Within r2SCAN+rVV10, SnGeF4 [C2221] is found to have a directionally averaged hole effective mass (harmonic mean) of 1.701 m_0 and an enthalpy of mixing ΔH_mix from the P41212 end members SnF₂ and GeF₂ of 1.095 meV/atom.